Calculated properties

| crystal | space group | theory | enthalpy of mixing ΔH_mix from the C2/m end members PtS2Cl2 and PdS2Cl2 [meV atom⁻¹] |
|---|---|---|---|
| triclinic PdPtS4Cl4 | P-1, #2 | LDA | -0.319 |